Computed values

With DFT (r2SCAN), we obtain for Nb3O(10-14) (R-3c) a work function of 3.63 eV. With DFT (r2SCAN), we obtain for Ni3Ca4C5(0 0 1) (C2/m) (without spin polarization) a work function of 1.69 eV. Calculations on Ga4Ti5(10-12) (P6_3/mcm) with DFT (r2SCAN) yield a work function of 4.00 eV. With DFT (r2SCAN), we obtain for CaLiGe2(1 0 2) (Pnma) a work function of 2.86 eV.